First-principles data

rev-vdW-DF2 predicts that Ti(HCl)CpN adsorbed on N/Ti-terminated TiN(100) (remark: some starts fell apart, so it may be short-lived) has a maximum Ti-C bond length within the adsorbate of 2.54 angstrom, a longest C–C bond in the adsorbed species of 1.43 angstrom, a r(Ti–Cl) within the adsorbate of 2.51 angstrom, a r(Cl–H) within the adsorbate of 1.31 angstrom and a r(Ti–N) within the adsorbate of 1.62 angstrom.